Si at the Σ5 (001) twist grain boundary in bcc Mo, one solute atom per 0.99 nm²
functional: DFT (r2SCAN)
remark: this method missed its lab check
segregation energy at the most stable site, relative to a substitutional site in bulk Mo (negative = favorable segregation): -0.97 eV